Calculations on a Zn atom (bonded to 4 O at 1.94 to 2.00 Å) in a-InGaZnO4 obtained at a quenching rate of 270 K ps⁻¹ (quenched structure 4, no defects) with LAK on r2SCAN geometries (remark: such values missed their lab check; a learned potential made the glass) yield a ⁶⁷Zn NMR quadrupolar coupling parameter C_Q of -12.4 MHz.